DFT results

| compound | case | theory | remark | initial-state O 1s core-level binding energy shift relative to the O average in the defect-free film [eV] | O 1s BE shift (initial state only, same atom, defective minus pristine) [eV] |
|---|---|---|---|---|---|
| amorphous InGaZnO4 | O atom (bonded to 1 In and 2 Ga; 2.88 Å from the defect) at an O vacancy (charge +2; the missing O was bonded to 2 In and 1 Ga; nearest metals Ga at 2.1 Å, In at 2.5 Å, In at 2.5 Å, Ga at 2.6 Å and Ga at 3.3 Å) | DFT (r2SCAN) | not checked against measurements; a learned potential made the glass; without the cell's charged background, about 0.2 eV higher per unit of positive charge; with the core hole its sign may differ | 0.01 | 0.12 |